{"compound": "Ti4Ir2Zn3", "space_group": "C2/m", "system": "193Ir Mössbauer resonance", "method": "DFT (r2SCAN)", "Ir isomer shift relative to Ir metal [mm/s]": 2.31}